Simulation summary

[r2SCAN meta-GGA] ZnAl2Si2 in P3: formation enthalpy = 0.07 eV per atom
[r2SCAN meta-GGA] Eu3Dy2Si3 in I4/m: formation enthalpy = -0.66 eV per atom